According to ωB97M-V/SMD//B3LYP-D4, the first intermediate in the aqueous cleavage of the Si-Si bond of Si(SiH3)2(OH)-SiH3 (a cluster model of silicon) by HF2⁻ (4 further explicit waters, etchant at 1 mol/L, associative path; at this point: adduct) has a Wiberg bond order between the central Si and the leaving Si of 0.95, an IAO charge on the central Si atom of 0.58 e, an IAO partial charge of the leaving silicon atom of 0.36 e and a WBI of the newly formed Si–F bond of 0.35.